## t-PbTiO₃(001) (space group P4mm) between Ru-terminated RuAl(001) electrodes in short circuit, 16 cation planes thick, ending in TiO2 below and PbO above, CsCl-type RuAl strained to fit the film, abrupt single-domain model, polarized toward the top interface, at the interface that the polarization points toward
r²SCAN+rVV10 results
remark: not checked against measurements; the electrode is strained by up to 8.0%
area-normalised count of contacts from film lead to electrode ruthenium: 6.6 per nm²
d_min(Pb_film–Ru_electrode): 2.67 Å
avg. contact length, film Pb to electrode Ru: 2.67 Å

## Ge-doped AlP (F-43m, 7.6×10²⁰ cm⁻³, 3.12% of Al sites substituted), neutral dopants in a periodic supercell, undoped r2SCAN lattice parameters, without SOC
DFT-r2SCAN results
remark: the same calculation in HSE06 missed its lab check; its carriers are neither clearly free nor bound
computed Eg(doped) − Eg(undoped), taken between host-like band edges: -0.008 eV

## GaSb, Ga-site Cd (Cd_Ga), atoms exchanged with reservoirs of the pure elements
DFT-HSE06 results
remark: an unsure finite-size correction; not checked against measurements
ΔHf (EF = E_VBM + Eg/2): 0.56 eV
equilibrium charge state for a mid-gap Fermi level: -1 e
defect formation energy of the 0 charge state for EF at the valence band edge: 0.89 eV
defect formation energy of the -1 charge state for EF at the valence band edge: 1.00 eV

## the reaction Ru(EtCp)2* → Ru(cyclo[C(CHCH3)CHCHCHCH])(EtCp)* + H* on Ru(0001) precovered with 3.8 CO per nm², 1.59 nm² cell
r²SCAN+rVV10//rev-vdW-DF2 results
remark: the same calculation in rev-vdW-DF2 missed its lab check on clean surfaces' barriers
forward activation barrier from the adsorbed reactant: 0.35 eV
ΔETS relative to the clean surface (gas-phase reference for both): -0.30 eV

## ordered Hf₀.₅Zr₀.₅O₂ (No. 7), Mg–W defect pair (Mg_Hf–W_Hf), polar orthorhombic phase, Hf and Zr in alternate (001) planes, charge -2, spin 1, about C1 symmetry, nucleus: O with 1 W at 2.06 Å, 1 Hf at 2.13 Å and 1 Zr at 2.14 Å, 2.06 Å from the atom with the most spin
PBEsol on HSE06 geometries results
isotropic hyperfine parameter a for ¹⁷O: 2.97 MHz
axial component of the ¹⁷O hyperfine tensor, (A∥ − A_iso)/2: 2.02 MHz
quadrupolar coupling constant χ of oxygen-17: 2.42 MHz
∫(ρ↑ − ρ↓) dV over the atom's Voronoi cell: 0.080 electrons

## amorphous indium-zinc oxide (2:1 In:Zn), O atom (bonded to 2 In and 2 Zn at 1.94 to 2.22 Å), pristine, quenched model 7
LAK on r²SCAN geometries results
remark: such values missed their lab check; a learned potential made the glass
C_Q (e²qQ/h) of ¹⁷O: 1.86 MHz

## NiI₂ on the Ni/Si-terminated NiSi(010) surface (b < a < c setting)
rev-vdW-DF2 results
remark: this method missed its lab check on binding energies
adsorption free energy in the harmonic approximation at 200 °C and 10 Pa: -3.05 eV
adsorption free energy in the harmonic approximation at 300 °C and 10 Pa: -2.77 eV
adsorption free energy in the harmonic approximation at 400 °C and 10 Pa: -2.49 eV

## Si, Pt–Te defect pair (Pt_Si–Te_Si), overall spin moment 1 μB when the defect charge is +1, 0 μB when it is 0
HISS results
remark: the spin is unsure; such barriers missed their lab check, and real ones can be far lower
electron capture barrier from Marcus theory (initial charge state +1): 0.25 eV
non-radiative hole-capture barrier by Marcus theory, starting from charge state 0: 0.48 eV

## corundum (Al₂O₃), C–Y defect pair (C_Al–Y_Al), lowest-energy structure taken separately for each charge
DFT-HSE06 results
remark: not checked against measurements
change in charged-state formation energy at EF = VBM, q = +1, hydrostatic ΔV/V = -1.5%: 369 meV
change in charged-state formation energy at EF = VBM, q = +1, hydrostatic ΔV/V = +1.5%: -376 meV
change in defect formation energy at -2% biaxial strain in the (001) plane for charge state +1, with the Fermi level at the VBM: 646 meV
change in defect formation energy at +2% biaxial strain in the (001) plane for charge state +1, with the Fermi level at the VBM: -491 meV
change in defect formation energy at -1% strain under uniaxial stress along [100] for charge state +1, most favorable orientation, Fermi level at the VBM: 76 meV
change in defect formation energy at +1% strain under uniaxial stress along [100] for charge state +1, most favorable orientation, Fermi level at the VBM: -122 meV

## C (No. 227), Al–O defect pair (Al_C–O_C), charge -2, spin 1/2, about C1 symmetry, nucleus: Al with 1 O at 1.64 Å and 4 C at 1.81 to 2.21 Å, part of the defect, 2.5 Å from the atom with the most spin
r²SCAN on HSE06 geometries results
remark: the isotropic part lacks core polarization
isotropic hyperfine parameter a for ²⁷Al: -8.64 MHz
²⁷Al anisotropic hyperfine constant b (A∥ = a + 2b): 1.33 MHz

## alpha-Ga2O3 (R-3c), interstitial F, charge -1, no free-carrier scattering, averaged over directions
PBEsol (partly with r²SCAN force constants) + T-matrix and Boltzmann transport results
remark: the same calculation in r2SCAN missed its lab check on dopants that give free carriers; the defect's scattering is probably a little low
300 K lattice thermal conductivity at a defect density of 1E17 cm-3: 15.3 W/mK
phononic thermal conductivity at room temperature with 1 × 10¹⁸ defects per cubic centimeter: 15.2 W/mK
lattice heat conductivity for 1 × 10¹⁹ defects per cubic centimeter at room temperature: 15.1 W/mK
300 K lattice thermal conductivity at a defect density of 1E20 cm-3: 14.2 W/mK
lattice thermal conductivity at room temperature for a defect concentration of 1 × 10²¹ cm⁻³: 10.2 W/mK

## O interstitial near the o-Hf₀.₅Zr₀.₅O₂(100)/a-SiO₂ interface, 5.6 Å into the orthorhombic Hf0.5Zr0.5O2 from interface 2, bonded to 2 Hf + 1 O at charge 0, bonded to 2 Hf + 1 Zr at charge -2
DFT-r2SCAN results
remark: one site in one model; a metastable level in HSE06; the same calculation in HSE06 missed its lab check
(0/-1) charge transition level above the VBM of orthorhombic Hf₀.₅Zr₀.₅O₂: 1.86 eV
(-1/-2) charge transition level above the VBM of orthorhombic Hf₀.₅Zr₀.₅O₂: 1.12 eV

## Si(CH₃)₄ + SiCl₂ → CH₃Si(CH₃)₂SiCl₂CH₃ (insertion, gas phase)
transition-state theory with Eckart tunneling on ωB97M-V//ωB97X-D3(BJ) results
remark: this method missed its lab check on rates; may be far slower at low pressure
log10 of the reaction efficiency k/k_coll at 100 °C in the high-pressure limit: -21.5
log10 of the reaction efficiency k/k_coll at 200 °C in the high-pressure limit: -18.1
log10 of the reaction efficiency k/k_coll at 300 °C in the high-pressure limit: -15.9
log10 of the reaction efficiency k/k_coll at 400 °C in the high-pressure limit: -14.4

## one gallium atom incorporated on the titanium sublattice of TiSi at 0.4 Å below the Si/Ti-terminated (210) face, axes labelled so that b < c < a
BEEF-vdW on rescaled rev-vdW-DF2 geometries results
remark: the same calculation in rev-vdW-DF2 missed its lab check on pure metals
substitutional impurity formation energy (μ_Ga set by gaseous GaH₃ minus 3/2 H₂, μ_Ti by bulk solid Ti): 0.19 eV
segregation energy E_seg with respect to the same type of site at a depth of 5.1 Å (negative if this site is favoured): -2.03 eV

## splitting of surface-bound SiH₃CH₃ into adsorbed SiH₂CH₃ and one hydrogen adatom on the silicon-terminated (112) face of tetragonal WSi₂ precovered with 18.5 tungsten atoms per square nanometer, periodic surface cell of 1.24 square nanometres
r²SCAN+rVV10//rev-vdW-DF2 results
remark: the same calculation in rev-vdW-DF2 missed its lab check on clean surfaces' barriers; an adsorbed state may be short-lived; the barrier may be far too high, as the path may not begin at the reactant's lowest pose; the layer is metastable; the barrier may be far too high, as the top wasn't joined to the reactant; no saddle, as the path falls straight to the products
E_max(proposed path) − E(separately adsorbed products): 1.93 eV

## amorphous gallium-zinc oxide (1:2 Ga:Zn), O atom (bonded to 4 Zn; 3.68 Å from the defect) at an O vacancy (charge +2; the missing O was bonded to 1 Ga and 3 Zn; nearest metals Zn at 2.1 Å, Ga at 2.3 Å, Zn at 2.5 Å, Zn at 2.7 Å and Zn at 2.9 Å)
DFT-r2SCAN results
remark: not checked against measurements; a learned potential made the glass; includes a lasting rearrangement of the glass; without the cell's charged background, about 0.2 eV higher per unit of positive charge; with the core hole its sign may differ
initial-state O 1s core-level binding energy shift relative to the O average in the defect-free film: 0.48 eV
O 1s binding energy shift in the initial-state approximation, relative to the same atom without the defect: 0.30 eV